orthorhombic W-Ru-Ag compound WRu2Ag (No. 63) | LDA | calculated energy gap 0.0 eV